{"formula": "cubic La3GaO", "sg": "Pm-3m", "xc": "DFT-PBEsol", "lattice constant a [Å]": 4.939, "density [g/cm³]": 6.925, "mean distance to the nearest neighbour [Å]": 2.674, "mean distance from Ga to its 12 nearest neighbours [Å]": 3.492}
{"formula": "rhombohedral ordered In0.2Al0.8Sb0.2As0.8", "sg": "R3m", "xc": "DFT (r2SCAN)", "density [g/cm³]": 4.242, "mean distance to the nearest neighbour [Å]": 2.494, "lattice constant a [Å]": 4.144, "lattice constant c [Å]": 50.87, "mean distance from the Sb site to its 4 nearest neighbours [Å]": 2.614}
{"formula": "monoclinic ScTaO4", "sg": "C2/m", "xc": "hybrid DFT (HSE06)", "computed band gap [eV]": 5.30}
{"formula": "tetragonal AlB2N2P", "sg": "I-4m2", "case": "uniaxial strain ε = -1.5% along [110]", "xc": "DFT (r2SCAN)", "lowest optical phonon at the zone centre (negative if imaginary) [cm⁻¹]": 285.0, "mean lattice thermal conductivity at 300 K [W/(m K)]": 52.34, "lattice thermal conductivity across the c axis at 300 K [W/(m K)]": 59.59, "mean lattice thermal conductivity at 300 K with a single isotope of each element [W/(m K)]": 53.94}
{"formula": "tetragonal KGaGeSe4", "sg": "I-4", "xc": "hybrid DFT (HSE06)", "bulk modulus [GPa]": 20}
{"formula": "rhombohedral Sc3C", "sg": "R-3m", "xc": "MACE-MPA-0 (machine-learned potential)", "shear modulus (Hill average) [GPa]": 31.71, "Young's modulus (Hill average) [GPa]": 81.07, "elastic constant C11 [GPa]": 155.8, "elastic constant C12 [GPa]": 45.02, "elastic constant C13 [GPa]": 26.07, "elastic constant C33 [GPa]": 78.88}
{"formula": "HfW2N2", "sg": "Immm", "xc": "hybrid DFT (HSE06)", "computed band gap [eV]": 0.00}
{"formula": "trigonal TaGe", "sg": "P3m1", "xc": "hybrid DFT (HSE06)", "computed band gap [eV]": 0.00}
{"formula": "rhombohedral ordered CoSbTe0.25Se0.75", "sg": "R3", "xc": "DFT-PBEsol", "bulk modulus [GPa]": 120}
{"formula": "InGaS2Te", "sg": "Cc", "xc": "DFT (LDA)", "remark": "doubtful: it includes the strain energy of another functional's geometry", "formation energy [eV per atom]": -0.54}
{"formula": "tetragonal ordered Cd0.5Hg0.5Te", "sg": "P-4m2", "case": "8 GPa", "xc": "DFT (r2SCAN)", "lowest optical phonon at the zone centre (negative if imaginary) [cm⁻¹]": -26.52}
{"formula": "triclinic Cs2SeSO5", "sg": "P1", "xc": "DFT-PBEsol", "volume [Å³ per atom]": 23.7}